| formula | symmetry | theory | result |
|---|---|---|---|
| FeAl₂Si₂ | C2/m | r2SCAN | elastic constant (C46) 9.5 GPa |
| Y4RhIr3 | P4/mmm | r2SCAN | elastic constant (C11) 200 GPa; elastic constant (C12) 90.0 GPa; elastic constant (C13) 110 GPa; elastic constant (C33) 171 GPa; elastic constant (C44) 51.2 GPa; elastic constant (C66) 38.9 GPa |
| Au4ZnIn2Sn3 | P3m1 | r2SCAN | elastic constant (C44) 22.5 GPa; elastic constant (C14) -3.0 GPa |
| Pd₃Pt₇ | C2/m | r2SCAN | elastic constant (C25) 0.3 GPa; elastic constant (C35) -10.6 GPa |
| Nb₃Cr₂Ru | P4/mmm | r2SCAN | elastic constant (C44) 36.6 GPa; elastic constant (C66) 48.3 GPa |
| La₂Pt₃InGe₄ | P-4m2 | r2SCAN | elastic constant (C44) 23.6 GPa |
| La₆IrTe₅ | C2/m | r²SCAN+rVV10 | elastic constant (C46) 12.8 GPa |
| Mg₂MnTi₂S₆ | C2/m | r2SCAN | elastic constant (C46) 4.9 GPa |